Simulation summary

Crystal, Space group, Case, Theory, Remark, Result
KNaBi2Ti4O12, Amm2, -, DFT-PBEsol, doubtful: it relaxed to a cell whose proportions differ from the given one's by over 8%, hole mass (harmonic mean over directions) 1.521 m_e
N3I, Cmc21, at 4 GPa, r2SCAN+D3(BJ), -, hole mass (harmonic mean over directions) 3.420 m_e
KLiTlSb, R3m, -, MVS, -, hole mass (harmonic mean over directions) 0.449 m_e
Co2PtSiO4, Fmm2, -, DFT-r2SCAN, -, hole mass (harmonic mean over directions) 1.349 m_e; largest spin moment on one atom 2.551 μB
BaPbHgO2I2, Cm, -, TPSS, -, hole mass (harmonic mean over directions) 1.324 m_e
C18H18Cl2N2O2, P-1, ε_biax = -3% in the (010) plane, r2SCAN+D3(BJ), -, "hole mass (harmonic mean over directions) 3.038 m_e; energy relative to the unstrained cell 1.222 meV/atom; mean in-plane stress, positive in tension -0.715 GPa"
gallium sesquisulfide, I41md, -, mBJ, -, hole mass (harmonic mean over directions) 0.916 m_e
C2H7NS, Cc, -, rVV10, -, hole mass (harmonic mean over directions) 1.310 m_e
gamma-palladium dichloride, P21/c, -, rVV10, -, hole mass (harmonic mean over directions) 1.677 m_e; shear modulus (Hill average) 9.91 GPa; Young's modulus (Hill average) 26.53 GPa; Poisson's ratio (Hill average) 0.338
C5FeO5, C2/c, at 3 GPa, r2SCAN+rVV10, doubtful, hole mass (harmonic mean over directions) 5.185 m_e
Pb3CdS4, P4/mmm, -, revTPSS, doubtful: the gap is so narrow that the bands may be inverted, hole mass (harmonic mean over directions) 0.110 m_e
ordered Si0.2Ge0.8, R-3m, external pressure of 4.5 GPa, DFT-r2SCAN, -, hole mass (harmonic mean over directions) 0.109 m_e
PbBi2O6, P-31m, -, PBEsol+U, -, hole mass (harmonic mean over directions) 0.605 m_e
Cu3BrI2, Imm2, -, DFT-PBEsol, -, hole mass (harmonic mean over directions) 0.424 m_e; shear modulus (Hill average) 15.28 GPa; Young's modulus (Hill average) 41.60 GPa; Poisson's ratio (Hill average) 0.361; longitudinal speed of sound in a polycrystal 3.461 km/s
InAl5SbAs5, P3m1, -, r2SCAN+D3(BJ), -, hole mass (harmonic mean over directions) 0.285 m_e
CoCu3C6N6, P-31m, keeping the CoAg3C6N6 lattice, DFT-r2SCAN, doubtful: two programs disagree under PBEsol, hole mass (harmonic mean over directions) 2.065 m_e
C6H9BrN2Se2, C2/c, -, rVV10, doubtful, hole mass (harmonic mean over directions) 2.799 m_e
LaSc3O6, Imm2, ε_biax = -1% in the (010) plane, mBJ, -, hole mass (harmonic mean over directions) 1.367 m_e
PbCd3S4, Pm, ε_biax = +2.25% in the (001) plane, DFT-PBEsol, -, "hole mass (harmonic mean over directions) 0.857 m_e; energy relative to the unstrained cell 5.095 meV/atom; mean in-plane stress, positive in tension 1.434 GPa"
orthorhombic CZGS, -, "ε_[010] = +1.6%, uniaxial", DFT-PBEsol, -, "hole mass (harmonic mean over directions) 0.337 m_e; energy relative to the unstrained cell 1.332 meV/atom; uniaxial stress, positive in tension 1.542 GPa"
LiAgSc2Se4, I-4, -, DFT-PBEsol, -, hole mass (harmonic mean over directions) 1.765 m_e; shear modulus (Hill average) 7.48 GPa; Young's modulus (Hill average) 21.15 GPa; elastic constant C11 46.29 GPa; elastic constant C12 36.24 GPa
Hg3AsI3, Pm, -, WC, doubtful: the gap is so narrow that the bands may be inverted, hole mass (harmonic mean over directions) 0.069 m_e
Pb4GeTe5, I4, -, DFT-PBEsol, doubtful, hole mass (harmonic mean over directions) 0.138 m_e
CdTiN2, I-42d, keeping the ZnTiN2 lattice, DFT (LDA), -, hole mass (harmonic mean over directions) 0.688 m_e